First-principles data

Crystal, Space group, Case, Theory, Surface energy [J/m2]
Sc17VB36(11-23) surface, "R-3m, No. 166", -, DFT-r2SCAN, 2.81
Co23B6(100) surface, "Fm-3m, No. 225", -, DFT-r2SCAN, 2.71
Ca3PbTe4(010) surface, "Cmmm, No. 65", -, r²SCAN+rVV10, 0.43
SrCdGa3(112) surface, "I-4m2, No. 119", -, DFT-r2SCAN, 0.77
Hf2NbMn8Al, P3m1, (01-13) surface, DFT-r2SCAN, 2.07
Nd5Ta2O12(11-2) surface, "C2/m, No. 12", -, DFT-r2SCAN, 0.89
lutetium hafnate(111) surface, "C2/m, No. 12", -, DFT-r2SCAN, 1.11
AcSnO(102) surface, "P4/nmm, No. 129", -, DFT-r2SCAN, 0.67
CaMn3(P2O7)2(010) surface, "P21/c, No. 14", -, r²SCAN+U, 0.75
ZnBe2Se3(33-1) surface, "Cc, No. 9", -, DFT-r2SCAN, 0.50
LaPd3Pt2(21-30) surface, "P6/mmm, No. 191", -, DFT-r2SCAN, 1.51
CaTm2Se4(001) surface, "P2/m, No. 10", -, DFT-r2SCAN, 0.54